HfZr3Se12 (Cm) by rVV10 => HfSe$_{3}$–ZrSe$_{3}$ mixing energy (P21/m endmembers as reference) -0.015 meV per atom
ordered Hf$_{0.5}$Zr$_{0.5}$Se$_{3}$ (P-1) by HSE06+D3 => HfSe$_{3}$–ZrSe$_{3}$ mixing energy (P21/m endmembers as reference) 0.473 meV per atom